crystal, symmetry, system, theory, remark, m_e* [m0], observed
4H-SiC, -, +3% biaxial strain in the (0001) plane, PBEsol+D3, -, 0.33, "unstrained SiC (4H, P63mc): electron mass = 0.36 m_e (300 K)"
Al1 B4 N5, R3m, -, r²SCAN, -, 0.48, -
O6 Pb2 Ti1 Zr1, P4/mmm, -, GGA-PBE, doubtful, 0.80, -
MgZn2O3, P3m1, at 8 GPa, r²SCAN, -, 0.26, -
HfTi3O8, Cm, +2.4% biaxial strain in the (001) plane, GGA-PBEsol, -, 0.73, -
ordered Cd0.75Zn0.25Se, P3m1, -0.75% biaxial strain in the (0001) plane, GGA-PBEsol, -, 0.06, -
karrooite (MgTi2O5), -, -2% biaxial strain in the (100) plane, SCAN, doubtful, 1.88, -
Te-I, -, -, r²SCAN, -, 0.10, electron mass = 0.08 m_e
Cs1 Li1 O6 Ta2, Fm-3m, -, GGA-PBEsol, -, 0.39, -
B1 Ga2 In1 N4, Pm, -, optB88-vdW, -, 0.18, -
Al7 As4 Sb3, R3m, +1% biaxial strain in the (0001) plane, GGA-PBE, -, 0.08, -
Au1 Bi1 Cl4, Cmmm, -, DFT-LDA, -, 0.45, -
ordered W0.5Mo0.5S2, P-6m2, -1.5% biaxial strain in the (0001) plane, GFN1-xTB (tight binding), doubtful: it relaxed to a cell whose proportions differ from the given one's by over 8%, 0.96, -
N5 Ta3, Cmcm, -1.2% biaxial strain in the (001) plane, DFT-LDA, -, 0.36, -
O6 Pb2 Sn1 Zr1, P4/mmm, -, GGA-PBE, -, 0.30, -
S2 Se1 Zn3, P3m1, -, PBE+D3, -, 0.14, -